Computed values

Q: What does r²SCAN+rVV10 give for the Hf$_3$Te$_2$ (001)/cadmium telluride (110) interface?
A: The shortest distance across is 3.79 Å and the interface dipole is -0.11 eV.

Task: estimate the r²SCAN+rVV10 result for the potassium (110)/boron carbide (010) interface.
Answer: shortest distance across 2.81 Å and interface dipole -2.09 eV